Compound & Symmetry & System & Method & Remark & Result \\
\hline
hafnia & Pca2₁ & nearest-neighbor Sr_Hf–Sr_Hf pair, charge 0, spin 1, about C1 symmetry, nucleus: O with 1 O at 1.46 Å, 2 Hf at 2.09 to 2.56 Å and 2 Sr at 2.39 to 2.48 Å, part of the defect, 3.35 Å from the atom with the most spin & r2SCAN on HSE06 geometries & the electron may be partly the host's own & quadrupole coupling eQVzz/h of ¹⁷O -19.0 MHz; net spin on the atom (in its Voronoi cell) 0.003 electrons \\
hexagonal lanthana & P3̄m1 & nearest-neighbor Zr_La–Hf_La pair, charge +1, spin 1/2, about Cs symmetry, nucleus: Zr with 5 O at 2.05 to 2.16 Å, part of the defect and with the most spin & DFT-HSE06 & this charge is never the stable one; the isotropic part is numerically unsure by about 3 MHz; the isotropic part lacks core polarization & isotropic ⁹¹Zr hyperfine coupling a -4.89 MHz \\
β-gallium(III) oxide & C2/m & nearest-neighbor Be_Ga–Al_Ga pair, charge 0, spin 1/2, on the Ga site with 4 O at a mean 1.84 Å and the Ga site with 6 O at a mean 2.00 Å, about C1 symmetry, nucleus: Be with 3 O at 1.60 to 1.65 Å, part of the defect, 2.01 Å from the atom with the most spin & DFT-HSE06 & - & principal ⁹Be hyperfine value (smallest in size) 0.00 MHz; principal ⁹Be hyperfine value (middle in size) 2.93 MHz; principal ⁹Be hyperfine value (largest in size) 2.96 MHz \\
amorphous oxide with a metal composition of In:Ga:Zn = 1:3:6 & - & Ga atom (bonded to 4 O; to 5 O without the defect; 3.11 Å from the defect) at an O vacancy holding two H (charge +2; as one H on metal and a hydroxyl; the missing O was bonded to 3 In and 1 Zn; nearest metals In at 2.2 Å, In at 2.4 Å, Zn at 2.5 Å, In at 3.1 Å and In at 3.2 Å) & HSE06 on r2SCAN geometries & such values missed their lab check; a learned potential made the glass & quadrupole coupling C_Q of ⁷¹Ga -20.3 MHz \\